DFT results

diffusion of Pb along the fcc Rh Σ5 (310)[001] symmetric tilt GB / DFT-PBEsol (remark: the same calculation in r2SCAN missed its lab check) / migration barrier of the Pb_Rh–V_Rh complex in the [001] direction: 1.71 eV / migration barrier of the Pb_Rh–V_Rh complex in the [1-30] direction: 1.93 eV / Em^[001] (Pb interstitial/interstitialcy): 1.55 eV